Within r2SCAN+rVV10, pyrrole adsorbed on Si(100)-(2×1), with one OH and one H on each dimer, and every OH on the same side of the row (not dissociated, surface concentration 0.85E14 cm-2) is found to have an E_def(surface) of 0.12 eV, an adsorbate distortion energy of 0.01 eV, an adsorbate-surface interaction energy E_int at the adsorbed geometry of -0.75 eV and a non-local dispersion part of the adsorption energy of -0.20 eV.
H2O on aminated m-HfO2(001) with 3.8 nm⁻² of bridging NH2 and 3.8 nm⁻² of bridging OH (not dissociated, surface concentration 0.95E14 cm-2) was studied in r2SCAN+rVV10 (remark: the surface is metastable, as it has a lower form; at best metastable, as a reacted form is lower in r2SCAN+rVV10), where its E_def(surface) equals 0.25 eV, its adsorbate distortion energy equals 0.03 eV, its adsorbate-surface interaction energy E_int at the adsorbed geometry equals -1.17 eV, its non-local dispersion part of the adsorption energy equals -0.16 eV, its ΔE_ZPE on adsorption equals 0.11 eV and its maximum adsorbate vibrational wavenumber (harmonic approximation) equals 3830 cm^-1.
GaCl3 on a (2×2)-O overlayer at hcp hollows on Ru(0001), θ_O = 1/4 ML (not dissociated, surface concentration 0.99E14 cm-2) was studied in r2SCAN+rVV10 (remark: at best metastable, as a reacted form is lower in r2SCAN+rVV10), where its E_def(surface) equals 0.18 eV, its adsorbate distortion energy equals 0.59 eV, its adsorbate-surface interaction energy E_int at the adsorbed geometry equals -2.88 eV, its non-local dispersion part of the adsorption energy equals -0.50 eV, its ΔE_ZPE on adsorption equals 0.02 eV and its maximum adsorbate vibrational wavenumber (harmonic approximation) equals 444 cm^-1.
Hf(NMe2)4 adsorbed on Si0.5Ge0.5(100)-(2×1), with one H on each dimer atom (not dissociated, surface concentration 0.82E14 cm-2) was studied in r2SCAN+rVV10 (remark: one random arrangement of the alloy), where its E_def(surface) equals 0.01 eV, its adsorbate distortion energy equals 0.03 eV, its adsorbate-surface interaction energy E_int at the adsorbed geometry equals -0.71 eV and its non-local dispersion part of the adsorption energy equals -0.54 eV.
HNCO adsorbate on a hydroxylated α-Al2O3(0001) surface with a bridging OH coverage of 15.3 per nm² (not dissociated, surface concentration 0.73E14 cm-2) was studied in r2SCAN+rVV10, where its E_def(surface) equals 0.08 eV, its adsorbate distortion energy equals 0.11 eV, its adsorbate-surface interaction energy E_int at the adsorbed geometry equals -0.87 eV, its non-local dispersion part of the adsorption energy equals -0.15 eV, its ΔE_ZPE on adsorption equals 0.04 eV and its maximum adsorbate vibrational wavenumber (harmonic approximation) equals 2523 cm^-1.
Within r2SCAN+rVV10, SiH3/α-cristobalite SiO2(101), single-silanol density 4.9 nm⁻² (not dissociated, surface concentration 0.61E14 cm-2) is found to have an E_def(surface) of 0.00 eV, an adsorbate distortion energy of 0.00 eV, an adsorbate-surface interaction energy E_int at the adsorbed geometry of -0.21 eV, a non-local dispersion part of the adsorption energy of -0.12 eV, a ΔE_ZPE on adsorption of 0.03 eV and a maximum adsorbate vibrational wavenumber (harmonic approximation) of 2242 cm^-1.
Within r2SCAN+rVV10, benzotriazole adsorbed on bare Ge(100), with buckled dimers (p(2×2)) (not dissociated, surface concentration 0.78E14 cm-2) is found to have an E_def(surface) of 0.14 eV, an adsorbate distortion energy of 0.10 eV, an adsorbate-surface interaction energy E_int at the adsorbed geometry of -1.70 eV and a non-local dispersion part of the adsorption energy of -0.36 eV.
Within r2SCAN+rVV10, atomic O adsorbed on TiN(111), with a full layer of F in the places of the next N (coverage of 1.08 × 10¹⁴ cm⁻²) (remark: an idealized termination; a bond of the surface opens) is found to have an E_def(surface) of 2.52 eV, an adsorbate-surface interaction energy E_int at the adsorbed geometry of -8.70 eV, a non-local dispersion part of the adsorption energy of -0.14 eV, a ΔE_ZPE on adsorption of 0.08 eV and a maximum adsorbate vibrational wavenumber (harmonic approximation) of 588 cm^-1.